Calculated properties

PET-OMAD-S (machine-learned potential) predicts that Al4NAs3 (space group Amm2) (+3% biaxial strain in the (010) plane) has an energy relative to the unstrained cell of 15.80 meV/atom and a mean in-plane stress, positive in tension of 4.235 GPa.

DFT (r2SCAN) gives ordered Mg0.8Zn0.2S0.6Se0.4 (space group R3m, no. 160) ((0001)-plane biaxial strain: +0.5%) an energy relative to the unstrained cell of 0.406 meV/atom and a mean in-plane stress, positive in tension of 0.553 GPa.

DFT (PBEsol) predicts that Sn2Si2CGe3 (space group Amm2, no. 38) (uniaxial ε_[001] = -4.5%, ε⊥ = 0) has an energy relative to the unstrained cell of 15.09 meV/atom and a uniaxial stress, positive in tension of -5.171 GPa.

r2SCAN+D3(BJ)-ATM predicts that LiNbO3-type zinc tin trioxide (uniaxial [0001] strain of +2.25%) has an energy relative to the unstrained cell of 3.606 meV/atom and a uniaxial stress, positive in tension of 4.635 GPa.

EAM (force field) predicts that PtTa (space group Pmma, no. 51) (uniaxial [001] strain of -2%) (remark: doubtful: it relaxed to a cell whose proportions differ from the given one's by over 8%) has an energy relative to the unstrained cell of 2.895 meV/atom and a uniaxial stress, positive in tension of -2.801 GPa.

SevenNet-l3i5 (machine-learned potential) gives strontium orthogermanate (space group Ama2, no. 40) ((010)-plane biaxial strain: -1%) an energy relative to the unstrained cell of 0.910 meV/atom and a mean in-plane stress, positive in tension of -0.913 GPa.

DFT-LDA gives Ga3AlN4 (space group P3m1) (-2.4% biaxial strain in the (0001) plane) an energy relative to the unstrained cell of 19.43 meV/atom and a mean in-plane stress, positive in tension of -12.05 GPa.

DFT (PBEsol) predicts that ordered In0.5Ga0.5P0.25As0.75 (space group P3m1, no. 156) (uniaxial [0001] strain of +3.6%) has an energy relative to the unstrained cell of 11.71 meV/atom and a uniaxial stress, positive in tension of 4.192 GPa.

DFT-LDA gives InK3I4 (space group I4/mmm, no. 139) (uniaxial [100] strain of +3%) an energy relative to the unstrained cell of 4.228 meV/atom and a uniaxial stress, positive in tension of 1.068 GPa.

Stillinger-Weber (force field) predicts that ordered Cd0.25Zn0.75Se0.75Te0.25 (space group Cm, no. 8) (uniaxial [001] strain of -1.5%) has an energy relative to the unstrained cell of 1.489 meV/atom and a uniaxial stress, positive in tension of -1.256 GPa.

DFT (PBEsol) predicts that Cu2ZnSnS4 (space group I-4) (-2.4% biaxial strain in the (001) plane) has an energy relative to the unstrained cell of 6.278 meV/atom and a mean in-plane stress, positive in tension of -2.192 GPa.

DFT (PBEsol) gives thortveitite-type Sc2Ge2O7 (space group C2/m) (-0.75% biaxial strain in the (100) plane) an energy relative to the unstrained cell of 0.775 meV/atom and a mean in-plane stress, positive in tension of -1.336 GPa.